Simulation summary

Q: What does harmonic transition-state theory on optB88-vdW//rev-vdW-DF2 give for the reaction CH3C(C)CH3* + O* → CH3C(C)CH2* + OH* on the W(110) surface (remark: the same calculation in rev-vdW-DF2 missed its lab check on barriers)?
A: The log10 of the forward rate constant in s⁻¹ at 200 °C, per site at unit coverages is 0.2, the log10 of the forward rate constant in s⁻¹ at 300 °C, per site at unit coverages is 2.5, the log10 of the forward rate constant in s⁻¹ at 400 °C, per site at unit coverages is 4.1 and the log10 of the site-normalized backward rate constant in s⁻¹ at unit coverages, 300 °C is 9.1.

Q: What does ωB97M-V//r2SCAN+rVV10 give for benzenethiol adsorbed on methylated amorphous SiO2 (a model of SiOCH), with 2.8 Si-CH3 and 1.4 OH per nm² (1.45 nm² cell) (remark: not checked against measurements; one patch of a glass that a learned potential made; the slab may have a lower form)?
A: The adsorption energy of the intact molecule, negative when bound is -0.88 eV.

Task: estimate the HSE06 on r2SCAN geometries result for an extra Zn atom in amorphous SiO2 of low density (Fermi level at mid-gap) (remark: not checked against measurements; the glass is a bond-switching model; no lower charge was tried).
Answer: preferred charge state 0.00 e

Task: estimate the HSE06-D3(BJ)//r2SCAN+rVV10 result for the reaction InCl3* + N2H4(g) → InCl3(N2H4)* at a top In atom (originally bonded to 5 O) on (111)-oriented bixbyite In2O3 with a clean surface (1.78 nm^2 surface supercell) (remark: not checked against measurements; a state may be metastable; the last uptake includes an O atom's return to its site).
Answer: ΔE_rxn for the ligand-uptake step -1.28 eV

Task: estimate the HSE06-D3(BJ)//r2SCAN+rVV10 result for the reaction C6H6N* + H* → aniline at a full inhibitor layer of aniline (bound by aniline + OH* → C6H6N* + H2O; 4.2 per nm²) on amorphous HfO2 with 6.7 OH/nm² (simulation cell cross-section 1.19 nm²) (remark: r2SCAN+rVV10 missed its lab check on layers' densities and losses; a higher saddle may lie on the way; an unconfirmed saddle; one patch of a glass that a learned potential made).
Answer: activation barrier 0.66 eV

Task: estimate the rev-vdW-DF2 on r2SCAN+rVV10 geometries result for single Ag atom on freestanding pristine monolayer 1H-MoS2 (remark: not checked against measurements).
Answer: barrier to cross the sheet from its landing position 6.41 eV

Q: What does r2SCAN-D4//ωB97X-D3(BJ) give for gaseous CoCl(CO)3 (name: tricarbonylchlorocobalt) (remark: not checked against measurements)?
A: The vertical electron detachment energy of the anion is 2.70 eV.

Q: What does ωB97M-V/SMD//B3LYP-D4 give for the second transition state in the aqueous cleavage of the Zn-O bond of Zn(OH)(H2O)2-OSn(OH)3 (a cluster model of an oxide of In, Ga, Zn or Sn, such as IGZO or ITO) by HCl (3 further explicit waters, etchant at 1 mol/L, its parts already together, a path on which the metal first binds the new group; at this point: Zn-O breaks)?
A: The partial charge on the central Zn from IAO population analysis is 1.53 e and the q_IAO(leaving O) is -0.94 e.

Q: What does ωB97X-D3(BJ) give for gaseous ZrCl3(OtBu)⁻ (doublet, anion of: (tert-butoxo)trichlorozirconium)?
A: The shortest centre–ligand Zr–Cl bond distance is 2.448 Å, the maximum Zr–Cl distance (central atom to ligand) is 2.459 Å, the interatomic distance d(Zr-O) is 1.952 Å, the smallest Cl–Zr–Cl bond angle is 96 deg, the max. bond angle Cl-Zr-Cl is 138 deg and the Cl-Zr-O bond angle (min.) is 96 deg.

Task: estimate the LDA result for polar orthorhombic (Pca21) ZrO2 with Sr on 3.12% of the cation sites and Ta on 6.25% of the cation sites (σ = 0, Zr29Ta2SrO64 SQS (one configuration), monodomain, direction 1 = longest axis, direction 3 = +P defined from the fluorite structure) (remark: not checked against measurements).
Answer: C44 85 GPa, C55 91 GPa and C66 127 GPa

Task: estimate the r2SCAN result for an In atom (bonded to 5 O and 1 H; to 5 O without the defect; 1.99 Å from the defect) at an O vacancy holding one H (charge -1; as H on metal; the missing O was bonded to 2 In and 1 Ga; nearest metals In at 1.7 Å, In at 1.8 Å, In at 2.1 Å, In at 3.0 Å and In at 3.6 Å) in amorphous indium gallium zinc oxide with an atomic ratio of In:Ga:Zn = 4:1:1 (remark: not checked against measurements; a learned potential made the glass; it may ionize in a larger cell; metals trap two of the electrons, and in HSE06 such forms are almost never as stable as charge +1; without the cell's charged background, about 0.2 eV higher per unit of positive charge; with the core hole its sign may differ).
Answer: In 1s binding energy shift without final-state effects, relative to the In average in the defect-free film -0.12 eV and initial-state ΔBE(In 1s) vs. the same atom without the defect 0.05 eV

Q: What does LAK on r2SCAN geometries give for an In atom (bonded to 4 O at 2.02 to 2.10 Å) in InGaZnO4 quenched into the amorphous state at 270 K ps⁻¹ (defect-free, melt-quenched sample 6) (remark: such values missed their lab check, which had only other elements; a learned potential made the glass)?
A: The ¹¹⁵In nuclear quadrupole coupling constant (C_Q) is 214 MHz.

Q: What does transition-state theory on rev-vdW-DF2//r2SCAN+rVV10 give for the reaction FC6H4NH2 → C6H5FN* + H* (by N-H scission) on pristine Mo(110) (10 Pa gas pressure, 1.12 nm² cell) (remark: this method missed its lab check on sticking probabilities)?
A: The log10(r_net / s⁻¹) per site at 150 °C, competing reactions neglected is 4.3, the log10(r_net / s⁻¹) per site at 250 °C, competing reactions neglected is 4.3, the log10(r_net / s⁻¹) per site at 350 °C, competing reactions neglected is 4.3 and the log10(r_net / s⁻¹) per site at 450 °C, competing reactions neglected is 4.3.

Task: estimate the DD-PBE0 on HSE06 geometries result for an interstitial H atom (H_i) in cubic Y2O3 [Ia-3] (charge 0, spin 1/2, about C3 symmetry, nucleus: Y with 6 O at 2.25 to 2.32 Å, 4.14 Å from the atom with the most spin, mean of 3 alike) (remark: this charge is never the stable one; the isotropic part lacks core polarization).
Answer: ⁸⁹Y Fermi contact coupling a_iso -0.18 MHz and Y-89 axial HFCC b (A∥ = a_iso + 2b) -0.17 MHz

Task: estimate the transition-state theory on r2SCAN+rVV10 (no better than guessing on published processes) result for the initial uptake of bis(cyclopentadienyl)ruthenium after the inhibitor acetic acid (100 Pa; a full layer wherever it stays) on bare TiN(100) versus amorphous SiO2 with 4.1 OH per nm² (precursor at 10 Pa) (remark: this method missed its lab check on sticking probabilities; first steps on ideal surfaces, not a film's selectivity; one patch of a glass that a learned potential made; the limits are for a further step that takes 1 s or no time; the slab has a lower form; this approach missed its lab check on selectivity; uptake on SiO2 may be too high; uptake on TiN(100) may be too low).
Answer: lower limit of log10 of the uptake rate on TiN(100) over that on SiO2 at 150 °C -9.4, lower limit of log10 of the uptake rate on TiN(100) over that on SiO2 at 250 °C -7.6, upper-bound log10 uptake-rate ratio TiN(100)/SiO2 at 150 °C -4.3 and upper-bound log10 uptake-rate ratio TiN(100)/SiO2 at 250 °C -3.3

Task: estimate the HSE06-D3(BJ)//r2SCAN+rVV10 result for the etch step (*N)2(*NH)SiF + FNO(g) → (*N)2SiF2 + *NH(NO) (FNO breaking the Si-N back bond (to *NH)) on β-Si3N4(0001) with 6.0 NH2 and 6.0 NH per nm² (1.50 nm² cell) (remark: not checked against measurements).
Answer: E_ads of the reactant prior to reaction (more negative = stronger binding) -0.12 eV and E(product) − E(separated reactants) 0.76 eV

Task: estimate the B3LYP-D4/C-PCM with no outer waters result for aqueous [Hg(NH3)3(H2O)2]²⁺ (trigonal bipyramidal, singlet).
Answer: highest vibrational wavenumber in the harmonic approximation 3843 cm-1

Q: What does harmonic transition-state theory on r2SCAN+rVV10//rev-vdW-DF2 give for the reaction IrCl3* + Si* → IrCl2* + SiCl* on Si-terminated IrSi(011) (axes b < a < c) (remark: the same calculation in rev-vdW-DF2 missed its lab check on barriers; the surface itself rearranges; a lower path, on which other bonds change too, may exist; the path may not begin at the reactant's pose)?
A: The log10 of the site-normalized backward rate constant in s⁻¹ at unit coverages, 300 °C is 1.6.

Task: estimate the ωB97M-V//ωB97X-D3(BJ) result for the gas-phase dissociation SiH2(NMe2)⁻ → SiH(NMe2) + H⁻ (remark: not checked against measurements).
Answer: dissociation energy at 0 K 2.44 eV

Task: estimate the r2SCAN result for Cu substituting for Si at the Σ7 (321)[-111] symmetric tilt grain boundary in diamond-cubic Si (substituting for Si 1.0 Å from the boundary plane, charge 0, one solute atom per 1.66 nm²) (remark: not checked against measurements).
Answer: segregation energy relative to a substitutional site in bulk Si (negative = favorable segregation) -0.89 eV

Task: estimate the PBEsol + Boltzmann transport result for beta-WB [Cmcm] (remark: the same calculation in r2SCAN missed its lab check).
Answer: a-axis electron mean free path at 295 K, ρλ/ρph 5.26 nm, λb at 295 K, electron mean free path from (ρλ)_b/ρph,b 6.07 nm, phonon-limited electron mean free path at 295 K along the c axis, calculated as ρλ divided by the phonon-limited resistivity 4.94 nm, current-weighted electron mean free path along the a axis at 295 K 5.72 nm, current-weighted electron mean free path along the b axis at 295 K 6.74 nm and current-weighted average electronic mean free path in the c direction at 295 K 5.86 nm

Task: estimate the LC-ωPBE-D3(BJ)/SMD//B3LYP-D4 result for the wet-etch step in which aqueous HF2⁻ breaks the W-O bond of the WO3 cluster model WO2(OH)-OWO2OH (with 3 extra explicit water molecules and 1 M etchant, route where the new group first attaches to the metal) (remark: this method missed its lab check; in ωB97M-V/SMD it lies below a neighboring minimum, so is no barrier from that side; includes the metal's uptake of water; the metal may hold too few waters; forms with a further bridge, which can be much lower, were left out).
Answer: G(TS1) − G(separated reactants) for W–F formation at 25 °C -32.5 kJ/mol and Gibbs free energy of TS3 (W-O bond cleavage) relative to the separated reactants at 25 °C -39.3 kJ/mol

Task: estimate the ωB97M-V//ωB97X-D3(BJ) result for gaseous Ni(NMe2)2⁺ (cation of: bis(dimethylamido)nickel) (remark: a ground state's spin is unsure; spin-contaminated).
Answer: spin multiplicity of the lowest electronic state 2

Q: What does r2SCAN + Landauer transport give for Mn on the Al site at the Σ3 (112)[1-10] symmetric tilt grain boundary of CsCl-type RuAl (4.59 solutes per nm² of boundary) (remark: this method missed its lab check on pure metals' clean boundaries; what a magnetic solute adds depends strongly on the functional; may not be converged)?
A: The increase in resistance-area product over the clean boundary is 0.338 fΩ m², the AR is 0.993 fΩ m², the mean reflection coefficient for electrons is 57.6 % and the Landauer G/A is 0.5799 ×10¹⁵ S/m².

Task: estimate the r2SCAN-D4//ωB97X-D3(BJ) result for the gas-phase ion-pair formation e⁻ + ScCl3(NCMe) → ScCl3⁻ + MeCN⁺ + e⁻ (NCMe: acetonitrile) (remark: not checked against measurements).
Answer: Eth (thermochemical, 0 K) 11.23 eV

Task: estimate the r2SCAN+rVV10 on rescaled rev-vdW-DF2 geometries result for one tungsten atom incorporated on the cobalt sublattice of CoSi2 at 1.9 Å below the Co/Si-terminated (110) face (remark: the same calculation in rev-vdW-DF2 missed its lab check on pure metals; reference state: metastable, as the impurity lies lower away from the site).
Answer: impurity segregation energy, E(this site) − E(same site type 3.8 Å deep) -0.15 eV

Q: What does r2SCAN+rVV10 with spin–orbit coupling give for free-standing hexagonal BN monolayer with one N atom replaced by C (remark: the conduction band edge is a weakly bound state; such values missed their lab check)?
A: The (0/+) defect level below the bottom of the conduction band is 5.86 eV and the (−/0) defect level below the bottom of the conduction band is 2.65 eV.

Task: estimate the optB88-vdW//r2SCAN+rVV10 result for the reaction Mo(NtBu)2(NMe2)2 → Mo(NtBu)(NMe2)2* + NtBu* (Mo(NtBu)2(NMe2)2 = bis(tert-butylimido)bis(dimethylamido)molybdenum) on bare Ru(0001) (1.57 nm² cell) (remark: not checked against measurements; other bonds change too).
Answer: final-state energy with products adsorbed, relative to reactants at infinite separation -4.68 eV

Task: estimate the r2SCAN result for an interstitial N2 molecule in 1:1:4 amorphous In-Ga-Zn oxide (ratio In:Ga:Zn) (next to a void, where at charge 0 it settles as molecular N2, one N forming a 2.34 Å bond to Zn and the other lacking metal bonds, Fermi level at the bottom of the conduction band, N2 gas as the reference state) (remark: a learned potential made the glass; not checked against measurements; without dispersion; one site in one model).
Answer: E_form, charge state 0 0.98 eV

Q: What does rev-vdW-DF2 give for loss of one H atom from adsorbed SiH2Cl to the surface, forming SiHCl* and H*, on Si-terminated Mo5Si3(110)?
A: The breaking Si-H bond distance at the TS is 2.83 Å, the TS imaginary mode frequency with a frozen slab (absolute value) is 611 cm-1, the net Bader charge of the adsorbate at the transition state is -0.73 e and the zero-point vibrational energy correction to the forward reaction barrier is -0.07 eV.

Q: What does HSE06 on r2SCAN geometries give for an H atom (neighbours In at 1.71 Å (which has 4 O), Zn at 1.84 Å (3 O); nearest O at 2.58 and 2.58 Å; H at 2.23 Å) at an O vacancy holding two H (charge 0; as two H on metals; the missing O was bonded to 2 In and 2 Zn; nearest metals Zn at 2.1 Å, Zn at 2.2 Å, In at 2.2 Å, In at 2.5 Å and Zn at 3.5 Å) in amorphous indium gallium zinc oxide with an atomic ratio of In:Ga:Zn = 1:1:2 (remark: such values missed their lab check, which had only other elements; a learned potential made the glass)?
A: The ²H QCC (C_Q) is 0.089 MHz and the EFG tensor asymmetry is 0.08.

Task: estimate the CCSD(T)//ωB97X-D3(BJ) result for dissociative electron ionisation of isolated GaCl2(OH2) (products: GaCl2, H2O⁺, 2 e⁻) (remark: not checked against measurements).
Answer: Eth (thermochemical, 0 K) 13.12 eV